Calculated properties

1. MgNiO2 in P4/mmm, elements: Mg and Ni: r2SCAN+U minimum Mg/Ni site-exchange energy 0.15 eV